Simulation summary

Task: estimate the r²SCAN result for sulfur at the oxygen position (S_{O}) in bixbyite diindium trioxide (Ia-3) (charge 0, C1 symmetry, local vibrational mode: the only one, mainly a stretch of In-S, in a phonon gap) (remark: its lab check passed, but had no case like this; may lie within the host's longitudinal optical band).
Answer: Δω_harm (³²S → ³⁴S, defect S atom) -1.8 cm⁻¹